Crystal	Symmetry	System	Functional	Result
infinite-layer SrCuO2	P4/mmm	Sn substituting for Cu, 1 in 8	r2SCAN meta-GGA	a 3.976 Å; c-axis lattice parameter 3.415 Å; average distance from the impurity site to the 4 nearest atoms 2.034 Å; relative change in mean atomic volume 2.652 %
LaPt₄Zn	Cmmm	-	r2SCAN meta-GGA	a 5.541 Å; cell length b 8.935 Å; c-axis lattice parameter 4.433 Å
Al₃As₅In₄P₂	Cm	substitutional Si on the As site (site 1 of 5), 1 in 15	r2SCAN meta-GGA	a 7.161 Å; cell length b 4.135 Å; c-axis lattice parameter 23.95 Å; average distance from the impurity site to the 4 nearest atoms 2.483 Å; relative change in mean atomic volume -0.092 %
NbNi₃	Fmmm	-	r2SCAN meta-GGA	a 5.097 Å; cell length b 5.096 Å; c-axis lattice parameter 7.423 Å; density 9.267 g/cm³; average nearest-neighbour interatomic distance 2.548 Å; average distance between Nb and its 12 nearest neighbours 2.574 Å
La2PdZn	P21/m	Mg substituting for Zn, 1 in 8	r2SCAN meta-GGA	a 6.124 Å; cell length b 4.739 Å; c-axis lattice parameter 8.020 Å; average distance from the impurity site to the 9 nearest atoms 3.197 Å; relative change in mean atomic volume 0.837 %
CGe₆Si₃	I4̄m2	substitutional N on the C site, 1 in 5	r2SCAN meta-GGA	a 3.821 Å; c-axis lattice parameter 26.91 Å; average distance from the impurity site to the 4 nearest atoms 2.222 Å; relative change in mean atomic volume 0.213 %
wolframite-type MgMoO₄	P2/c	substitutional Te on the Mo site, 12.5% Te	HSE06 hybrid DFT	a 4.690 Å; cell length b 5.688 Å; c-axis lattice parameter 4.894 Å; average distance from the impurity site to the 4 nearest atoms 1.885 Å; relative change in mean atomic volume 0.232 %
Br₂I₂Pt	P1̄	substitutional Ga on the Pt site, 1 in 6	rVV10	a 6.844 Å; cell length b 7.130 Å; c-axis lattice parameter 7.161 Å; average distance from the impurity site to the 6 nearest atoms 2.935 Å; relative change in mean atomic volume 1.067 %
Al₃In₃N₄P₂	P1	substitutional S on the P site (next to 4 Al), 1 in 4	r2SCAN meta-GGA	a 3.487 Å; cell length b 5.860 Å; c-axis lattice parameter 9.522 Å; average distance from the impurity site to the 4 nearest atoms 2.436 Å; relative change in mean atomic volume 0.684 %
MoTaW₄	P2₁/m	-	r2SCAN meta-GGA	a 5.508 Å; cell length b 4.499 Å; c-axis lattice parameter 7.818 Å
Ag₃Al₂CuNi₂	Pmm2	-	r2SCAN meta-GGA	a 4.330 Å; cell length b 5.580 Å; c-axis lattice parameter 4.623 Å; density 8.302 g/cm³; average nearest-neighbour interatomic distance 2.613 Å; average distance between Cu and its 12 nearest neighbours 2.688 Å
Co2PtCu4Al3	P3m1	Ni substituting for Cu (site 4 of 4), 1 in 12	r2SCAN meta-GGA	a 4.054 Å; c-axis lattice parameter 9.982 Å; average distance from the impurity site to the 11 nearest atoms 2.649 Å; relative change in mean atomic volume -0.563 %
AlBAs2	P-4m2	P substituting for As (next to 2 Al and 2 B), 1 in 16	r2SCAN meta-GGA	a 3.653 Å; c-axis lattice parameter 10.73 Å; average distance from the impurity site to the 4 nearest atoms 2.210 Å; relative change in mean atomic volume -0.810 %
CaF₆Mn	Fm3̄m	substitutional Fe on the Mn site, 1 in 4	r2SCAN meta-GGA	a 8.119 Å; average distance from the impurity site to the 6 nearest atoms 1.830 Å; relative change in mean atomic volume 0.439 %
Co₄NiS₈V	R3m	-	DFT (PBEsol)	a 6.696 Å; c-axis lattice parameter 15.34 Å
In₂Pt₂Sr	P1̄	substitutional Ga on the In site (4-fold site), 1 in 12	r2SCAN meta-GGA	a 4.612 Å; cell length b 4.867 Å; c-axis lattice parameter 10.35 Å; average distance from the impurity site to the 4 nearest atoms 2.575 Å; relative change in mean atomic volume -1.123 %
Bi₃InS₆	Cm	-	r2SCAN+rVV10	a 6.858 Å; cell length b 3.960 Å; c-axis lattice parameter 18.68 Å
As₂MgO₆	P3̄1m	-	HSE06 hybrid DFT	a 4.765 Å; c-axis lattice parameter 4.551 Å; density 5.014 g/cm³; average nearest-neighbour interatomic distance 1.860 Å; smallest interatomic separation 1.824 Å
Al₆CoIr	Cm	-	DFT (PBEsol)	a 4.839 Å; cell length b 2.797 Å; c-axis lattice parameter 17.49 Å; density 5.818 g/cm³; average nearest-neighbour interatomic distance 2.648 Å; average distance between Ir and its 12 nearest neighbours 2.684 Å
AsBa₄Hg₂P₃	P1	-	DFT (PBEsol)	a 8.774 Å; cell length b 8.960 Å; c-axis lattice parameter 9.113 Å; density 6.157 g/cm³; average nearest-neighbour interatomic distance 2.875 Å; average distance between Hg and its 4 nearest neighbours 2.770 Å
rhombohedral BaBiO₃	R3̄	substitutional Sr on the Ba site, 1 in 6	r2SCAN meta-GGA	a 6.188 Å; c-axis lattice parameter 14.90 Å; average distance from the impurity site to the 3 nearest atoms 2.549 Å; relative change in mean atomic volume -0.889 %
I₄PbTl₂	C2/m	-	DFT (PBEsol)	a 15.54 Å; cell length b 4.645 Å; c-axis lattice parameter 9.321 Å; density 6.260 g/cm³; average nearest-neighbour interatomic distance 3.241 Å; conventional unit cell angle β 117.7 degrees
Ga₄Mn	R3̄m	substitutional Ru on the Mn site, 1 in 6	DFT (PBEsol)	a 7.842 Å; c-axis lattice parameter 4.803 Å; average distance from the impurity site to the 8 nearest atoms 2.455 Å; relative change in mean atomic volume 1.559 %
Au4InSn2	Pbam	-	r2SCAN meta-GGA	a 7.654 Å; cell length b 10.32 Å; c-axis lattice parameter 4.039 Å